BaSc2(SeO3)4 (space group P-1) / r2SCAN meta-GGA / mean net atomic charge of Ba from Bader analysis 1.72 e / mean net atomic charge of Sc from Bader analysis 2.17 e / mean net atomic charge of Se from Bader analysis 2.09 e / mean net atomic charge of O from Bader analysis -1.20 e
GaIrFeZr (space group F-43m) / r2SCAN meta-GGA / mean net atomic charge of Zr from Bader analysis 1.55 e / mean net atomic charge of Fe from Bader analysis -0.02 e / mean net atomic charge of Ir from Bader analysis -1.71 e / mean net atomic charge of Ga from Bader analysis 0.18 e
ZnPd4Mg2La (space group R-3m) / r2SCAN meta-GGA / mean net atomic charge of La from Bader analysis 1.51 e / mean net atomic charge of Mg from Bader analysis 1.54 e / mean net atomic charge of Pd from Bader analysis -1.23 e / mean net atomic charge of Zn from Bader analysis 0.33 e
PtNbTa3 (space group P21/m) / r2SCAN meta-GGA / mean net atomic charge of Ta from Bader analysis 0.41 e / mean net atomic charge of Nb from Bader analysis 0.24 e / mean net atomic charge of Pt from Bader analysis -1.48 e
ordered Sr0.5Ca0.5ZnIn (space group P-3m1) / r2SCAN meta-GGA / mean net atomic charge of Sr from Bader analysis 1.37 e / mean net atomic charge of Ca from Bader analysis 1.32 e / mean net atomic charge of Zn from Bader analysis -0.57 e / mean net atomic charge of In from Bader analysis -0.78 e
Ru19Gd5P12 (space group P-62m) / r2SCAN meta-GGA / mean net atomic charge of Gd from Bader analysis 1.62 e / mean net atomic charge of Ru from Bader analysis -0.17 e / mean net atomic charge of P from Bader analysis -0.41 e
Pu2TeF4 (space group R-3m) / r2SCAN+U / mean net atomic charge of Pu from Bader analysis 2.18 e / mean net atomic charge of Te from Bader analysis -1.15 e / mean net atomic charge of F from Bader analysis -0.80 e
C7H15NO5 (space group P21) / r2SCAN+rVV10 / mean net atomic charge of C from Bader analysis 0.48 e / mean net atomic charge of H from Bader analysis 0.27 e / mean net atomic charge of O from Bader analysis -1.25 e / mean net atomic charge of N from Bader analysis -1.12 e
InPtRuZr (space group I-4m2) / r2SCAN meta-GGA / mean net atomic charge of Zr from Bader analysis 1.71 e / mean net atomic charge of Ru from Bader analysis -0.82 e / mean net atomic charge of Pt from Bader analysis -1.38 e / mean net atomic charge of In from Bader analysis 0.49 e
ordered RbYTe1.5S0.5 (space group P3m1) / r2SCAN+rVV10 / mean net atomic charge of Rb from Bader analysis 0.78 e / mean net atomic charge of Y from Bader analysis 1.92 e / mean net atomic charge of Te from Bader analysis -1.31 e / mean net atomic charge of S from Bader analysis -1.45 e
Ga6Cr2Hf3 (space group Pmmn) / r2SCAN meta-GGA / mean net atomic charge of Hf from Bader analysis 1.35 e / mean net atomic charge of Cr from Bader analysis 0.32 e / mean net atomic charge of Ga from Bader analysis -0.78 e
PtRh2Sc5 (space group I4/mcm) / r2SCAN meta-GGA / mean net atomic charge of Sc from Bader analysis 1.46 e / mean net atomic charge of Rh from Bader analysis -2.10 e / mean net atomic charge of Pt from Bader analysis -3.08 e
Sn3Zn4CdSr2 (space group P-4m2) / r2SCAN meta-GGA / mean net atomic charge of Sr from Bader analysis 1.39 e / mean net atomic charge of Cd from Bader analysis -0.22 e / mean net atomic charge of Zn from Bader analysis -0.15 e / mean net atomic charge of Sn from Bader analysis -0.65 e
ReBr5 (space group P-1) / r2SCAN+rVV10 / mean net atomic charge of Re from Bader analysis 1.53 e / mean net atomic charge of Br from Bader analysis -0.31 e
Ag6TeS2 (space group C2/m) / r2SCAN+rVV10 / mean net atomic charge of Ag from Bader analysis 0.28 e / mean net atomic charge of Te from Bader analysis -0.36 e / mean net atomic charge of S from Bader analysis -0.66 e
Ti2WGe6 (space group C222) / r2SCAN meta-GGA / mean net atomic charge of Ti from Bader analysis 1.28 e / mean net atomic charge of W from Bader analysis 0.35 e / mean net atomic charge of Ge from Bader analysis -0.49 e
BaRb6Br8 (space group Fm-3m) / r2SCAN+rVV10 / mean net atomic charge of Rb from Bader analysis 0.84 e / mean net atomic charge of Ba from Bader analysis 1.54 e / mean net atomic charge of Br from Bader analysis -0.82 e
In3PtPdSc3 (space group P-6) / r2SCAN meta-GGA / mean net atomic charge of Sc from Bader analysis 1.57 e / mean net atomic charge of Pd from Bader analysis -1.45 e / mean net atomic charge of Pt from Bader analysis -1.89 e / mean net atomic charge of In from Bader analysis -0.46 e
GaZn2Hf2 (space group C2/m) / r2SCAN meta-GGA / mean net atomic charge of Hf from Bader analysis 1.36 e / mean net atomic charge of Zn from Bader analysis -0.95 e / mean net atomic charge of Ga from Bader analysis -0.84 e
SbAs3 (space group Pmm2) / r2SCAN meta-GGA / mean net atomic charge of Sb from Bader analysis 0.45 e / mean net atomic charge of As from Bader analysis -0.15 e
Mg6YLa5 (space group Cmmm) / r2SCAN meta-GGA / mean net atomic charge of La from Bader analysis 0.62 e / mean net atomic charge of Y from Bader analysis 0.96 e / mean net atomic charge of Mg from Bader analysis -0.68 e
AgPt2RhBa6 (space group R3) / r2SCAN meta-GGA / mean net atomic charge of Ba from Bader analysis 1.05 e / mean net atomic charge of Rh from Bader analysis -1.76 e / mean net atomic charge of Pt from Bader analysis -1.67 e / mean net atomic charge of Ag from Bader analysis -1.21 e
Pt4LaSi12 (space group Im-3) / r2SCAN meta-GGA / mean net atomic charge of La from Bader analysis 1.63 e / mean net atomic charge of Pt from Bader analysis -1.75 e / mean net atomic charge of Si from Bader analysis 0.45 e
KTlPtF6 (space group P-31c) / r2SCAN meta-GGA / mean net atomic charge of K from Bader analysis 0.92 e / mean net atomic charge of Tl from Bader analysis 0.93 e / mean net atomic charge of Pt from Bader analysis 2.01 e / mean net atomic charge of F from Bader analysis -0.64 e
KCuInCl5 (space group C2/c) / r2SCAN+rVV10 / mean net atomic charge of K from Bader analysis 0.87 e / mean net atomic charge of Cu from Bader analysis 0.70 e / mean net atomic charge of In from Bader analysis 1.71 e / mean net atomic charge of Cl from Bader analysis -0.66 e
ZrGa (space group Cmcm) / r2SCAN meta-GGA / mean net atomic charge of Zr from Bader analysis 1.36 e / mean net atomic charge of Ga from Bader analysis -1.36 e
ordered Mg0.8Cd0.2S (space group P3m1) / r2SCAN meta-GGA / mean net atomic charge of Mg from Bader analysis 1.68 e / mean net atomic charge of Cd from Bader analysis 0.94 e / mean net atomic charge of S from Bader analysis -1.53 e
PtZrSi3 (space group P2/m) / r2SCAN meta-GGA / mean net atomic charge of Zr from Bader analysis 1.62 e / mean net atomic charge of Pt from Bader analysis -2.45 e / mean net atomic charge of Si from Bader analysis 0.28 e
PbCdYb2 (space group Fm-3m) / r2SCAN meta-GGA / mean net atomic charge of Yb from Bader analysis 1.24 e / mean net atomic charge of Cd from Bader analysis -0.94 e / mean net atomic charge of Pb from Bader analysis -1.55 e
WOCl3 (space group P42/mnm) / r2SCAN+U+rVV10 / mean net atomic charge of W from Bader analysis 2.58 e / mean net atomic charge of O from Bader analysis -1.12 e / mean net atomic charge of Cl from Bader analysis -0.49 e
PbGaNpCl6 (space group P-31c) / r2SCAN+U / mean net atomic charge of Pb from Bader analysis 1.34 e / mean net atomic charge of Ga from Bader analysis 0.80 e / mean net atomic charge of Np from Bader analysis 2.11 e / mean net atomic charge of Cl from Bader analysis -0.71 e
Hg2LuGd (space group P4/mmm) / r2SCAN meta-GGA / mean net atomic charge of Gd from Bader analysis 1.36 e / mean net atomic charge of Lu from Bader analysis 1.61 e / mean net atomic charge of Hg from Bader analysis -1.48 e